Calculated properties

crystal, space group, case, method, result
HfTiIr2Si4, No. 6, at 6 GPa, r2SCAN meta-GGA, distance from hafnium to the furthest atom in its first coordination sphere 2.979 Å; volume change -3.187 %
monoclinic HfO2, No. 14, -, DFT (PBE), distance from hafnium to the furthest atom in its first coordination sphere 2.261 Å
Hf2Ti3NbN6, C2/m, +1% biaxial strain in the (001) plane, r2SCAN meta-GGA, distance from hafnium to the furthest atom in its first coordination sphere 2.235 Å; lattice strain Δd/d0 of the (001) planes -0.525 %
Pb3HfTi2O9, No. 65, at 8 GPa, DFT-LDA, distance from hafnium to the furthest atom in its first coordination sphere 2.026 Å; volume change -3.755 %
HfZr2VN4, No. 25, +1.2% uniaxial strain along [010], DFT (PBE), distance from hafnium to the furthest atom in its first coordination sphere 2.285 Å; average lateral strain -0.188 %
HfSiO4, No. 69, -0.8% uniaxial strain along [010], r2SCAN meta-GGA, distance from hafnium to the furthest atom in its first coordination sphere 1.937 Å; average lateral strain 0.322 %
HfPtSi, No. 62, +3.6% biaxial strain in the (001) plane, DFT (PBEsol), distance from hafnium to the furthest atom in its first coordination sphere 3.532 Å; lattice strain Δd/d0 of the (001) planes -2.380 %
Pb2HfTiO6, Pmm2, +1.6% biaxial strain in the (001) plane, DFT (PBEsol), distance from hafnium to the furthest atom in its first coordination sphere 2.142 Å; lattice strain Δd/d0 of the (001) planes -1.631 %
Hf2Ti2VN5, No. 12, -1% biaxial strain in the (001) plane, r2SCAN meta-GGA, distance from hafnium to the furthest atom in its first coordination sphere 2.290 Å; lattice strain Δd/d0 of the (001) planes 0.706 %
Hf8C3N3, C2/m, +1% biaxial strain in the (001) plane, r2SCAN meta-GGA, distance from hafnium to the furthest atom in its first coordination sphere 2.336 Å; lattice strain Δd/d0 of the (001) planes -0.773 %
IrHf2NbO8, Cmm2, +1.2% uniaxial strain along [100], DFT-LDA, distance from hafnium to the furthest atom in its first coordination sphere 2.153 Å; average lateral strain -0.183 %
HfTa2C3, No. 12, +1.5% uniaxial strain along [010], DFT (PBE), distance from hafnium to the furthest atom in its first coordination sphere 2.304 Å; average lateral strain -0.339 %
HfTi4N5, Immm, -, DFT (PBE), distance from hafnium to the furthest atom in its first coordination sphere 2.205 Å
HfZr3O8, Pmm2, -1% uniaxial strain along [010], DFT (PBEsol), distance from hafnium to the furthest atom in its first coordination sphere 2.067 Å; average lateral strain 0.353 %
TiHf2NbO8, No. 47, -, DFT (PBEsol), distance from hafnium to the furthest atom in its first coordination sphere 2.074 Å
HfTiO4, Pc, +1.5% uniaxial strain along [001], r2SCAN meta-GGA, distance from hafnium to the furthest atom in its first coordination sphere 2.395 Å; average lateral strain -0.367 %
HfSnO4, P2/c, -1.2% biaxial strain in the (010) plane, DFT (PBE), distance from hafnium to the furthest atom in its first coordination sphere 2.117 Å; lattice strain Δd/d0 of the (010) planes 1.440 %
SrHf7, No. 25, -, DFT (PBEsol), distance from hafnium to the furthest atom in its first coordination sphere 3.356 Å
ordered Hf0.5Zr0.5O2, No. 7, +1% biaxial strain in the (010) plane, DFT (PBEsol), distance from hafnium to the furthest atom in its first coordination sphere 2.225 Å; lattice strain Δd/d0 of the (010) planes -0.696 %
HfTiNi2Si4, No. 6, +1% uniaxial strain along [100], DFT (PBE), distance from hafnium to the furthest atom in its first coordination sphere 3.107 Å; average lateral strain -0.330 %
HfSnS2Se2, No. 6, +2% uniaxial strain along [001], PBE+D3(BJ), distance from hafnium to the furthest atom in its first coordination sphere 2.766 Å; average lateral strain -0.512 %
Hf3SnO8, No. 25, +2% uniaxial strain along [100], DFT (PBE), distance from hafnium to the furthest atom in its first coordination sphere 2.075 Å; average lateral strain -0.727 %
Hf2Ti2VSi3, No. 6, +1.5% biaxial strain in the (010) plane, DFT (PBE), distance from hafnium to the furthest atom in its first coordination sphere 2.948 Å; lattice strain Δd/d0 of the (010) planes -1.599 %
HfTi5N6, No. 12, +1.6% biaxial strain in the (010) plane, DFT-LDA, distance from hafnium to the furthest atom in its first coordination sphere 2.189 Å; lattice strain Δd/d0 of the (010) planes -0.954 %
HfTiSi2, P21/m, -1% uniaxial strain along [010], DFT-LDA, distance from hafnium to the furthest atom in its first coordination sphere 2.804 Å; average lateral strain 0.305 %
Ti3Hf2C2N3, No. 44, +1% biaxial strain in the (001) plane, r2SCAN meta-GGA, distance from hafnium to the furthest atom in its first coordination sphere 2.315 Å; lattice strain Δd/d0 of the (001) planes -0.491 %
ordered Hf0.375Ti0.625Si, No. 25, -, r2SCAN meta-GGA, distance from hafnium to the furthest atom in its first coordination sphere 3.060 Å
HfZr6CN6, Cm, -1.5% biaxial strain in the (100) plane, DFT-LDA, distance from hafnium to the furthest atom in its first coordination sphere 2.248 Å; lattice strain Δd/d0 of the (100) planes 0.870 %
ordered Hf0.25Ti0.75O2, No. 12, +2% biaxial strain in the (100) plane, DFT (PBEsol), distance from hafnium to the furthest atom in its first coordination sphere 2.083 Å; lattice strain Δd/d0 of the (100) planes -2.573 %
Hf5ZrCN5, No. 8, -2.4% uniaxial strain along [001], r2SCAN meta-GGA, distance from hafnium to the furthest atom in its first coordination sphere 2.318 Å; average lateral strain 0.616 %
HfTi2, C2/m, -1.2% uniaxial strain along [001], DFT (PBE), distance from hafnium to the furthest atom in its first coordination sphere 3.122 Å; average lateral strain 0.383 %
HfMoO5, No. 6, +3% biaxial strain in the (001) plane, DFT (PBE), distance from hafnium to the furthest atom in its first coordination sphere 2.369 Å; lattice strain Δd/d0 of the (001) planes -1.121 %